First-principles data

Compound; Symmetry; System; Method; Remark; E_f [eV]
K₄BeAs₂; No. 166; Be_As⁰, 49-atom cell, from the pure elements; DFT-PBEsol; -; 4.6
PtZn₃; No. 221; V_Zn⁰, 32-atom cell, Zn-rich; DFT-r2SCAN; -; 0.8
Sr₂Zn₃InAl₄; No. 115; V_Al⁰ (site 3 of 3), 30-atom cell, from the pure elements; DFT-HSE06; doubtful: it includes the strain energy of another functional's geometry; 0.7
Au₉CuIn₂; No. 123; V_In⁰, 24-atom cell, from the pure elements; DFT-r2SCAN; -; 0.7
RuAl₆Si₂; No. 157; Al_Si⁰, 27-atom cell, from the pure elements; DFT-r2SCAN; -; 0.4
Pd₇Ag; No. 225; V_Pd⁰ (next to 2 Ag and 10 Pd), 32-atom cell, Ag-rich; PET-OMat-S (machine-learned potential); -; 1.1
MnCr₂S₄ (manganese thiochromite); No. 2; V_S⁰ (4-fold site), 28-atom cell, from the pure elements; DFT-HSE06; doubtful: it includes the strain energy of another functional's geometry; 2.7
MnPd₁₄Ag; No. 123; V_Pd⁰ (site 1 of 5), 32-atom cell, from the pure elements; DFT-r2SCAN; -; 1.3
Li₂HgSiSe₄; No. 121; V_Se⁰, 32-atom cell, from the pure elements; TM; doubtful: it includes the strain energy of another functional's geometry; 2.4
GaAl2N3; I-4m2; neutral N vacancy (next to 4 Al), 54-atom cell, from the pure elements; MACE-MPA-0 (machine-learned potential); -; 5.5
Sr₂ZnGa₄Al₃; No. 115; Al_Ga⁰ (site 1 of 3), 30-atom cell, from the pure elements; DFT-r2SCAN; -; 0.3
SrFeO₂Cl; No. 12; V_Fe⁰, 30-atom cell, from the pure elements; DFT-r2SCAN; "not the ground state; doubtful"; 4.2
CoPtNi2; I-4m2; neutral Ni-on-Pt antisite, 32-atom cell, from the pure elements; DFT-r2SCAN; -; 0.6
In₃GaAs₃Sb; No. 160; In_Sb⁰, 32-atom cell, from the pure elements; MS-PBEl; doubtful: it includes the strain energy of another functional's geometry; 1.2
Ti2TaW2N5; P3m1; neutral O interstitial, 40-atom cell, from the pure elements; r2SCAN+D3(BJ); -; 0.2
Sr₃Pd₇Al₂; No. 12; V_Sr⁰ (16-fold site), 36-atom cell, from the pure elements; MACE-MPA-0 (machine-learned potential); -; 1.7